compound & space group & method & result \\
\hline
Ce3GaBr3 & Pm-3m & r2SCAN+rVV10 & CIE L* 64; redness (a*) 4; CIELAB yellow-blue coordinate b* 4; CIELAB chroma C* 6 \\
CH7N5O3 & No. 2 & r2SCAN+rVV10 & Bader volume averaged over C sites 4.1 Å^3; Bader volume averaged over H sites 2.9 Å^3; Bader volume averaged over O sites 15.4 Å^3; Bader volume averaged over N sites 12.6 Å^3 \\